{"formula": "amorphous SiO2 surface bearing 4.1 OH groups per nm²", "case": "reaction O-H* + HfCl4 → O-HfCl3* + HCl at a full inhibitor layer of tris(dimethylamino)(methyl)silane (bound by SiMe(NMe2)3 + H* → SiC5H15N2* + C2H7N; 1.4 per nm²), cell footprint 1.45 nm²", "xc": "ωB97M-V//r2SCAN+rVV10", "remark": "not checked against measurements; one patch of a glass that a learned potential made; the slab has a lower form", "transition-state energy (relative to the separated reactants) [eV]": -0.24, "activation barrier (from the adsorbed state) [eV]": 0.71, "shift of the transition-state energy by the inhibitor (inhibited less uninhibited surface, each at its best site) [eV]": 0.48, "reaction energy (from the separated reactants to the adsorbed products) [eV]": -0.23, "reaction energy (from the separated reactants to the separated products) [eV]": 0.08}